Simulation summary

## Ca3O18Rh2Se6 (R-3c)
r2SCAN results
m*_DOS (electrons): 6.9 mₑ
effective conduction band density of states (300 K): 4.6e+20 per cm³
CB1–CB2 separation: 0.00 eV
hole effective mass mp*: 6.2 mₑ
DOS effective mass m*_DOS (holes): 8.3 mₑ
effective density of states at the valence band edge at room temperature: 6e+20 per cm³

## AsSr (P-6m2)
r2SCAN+rVV10 results
m*_DOS (electrons): 0.32 mₑ
effective conduction band density of states (300 K): 4.6e+18 per cm³
CB1–CB2 separation: 2.26 eV
hole effective mass mp*: 0.67 mₑ
DOS effective mass m*_DOS (holes): 1.1 mₑ
effective density of states at the valence band edge at room temperature: 2.7e+19 per cm³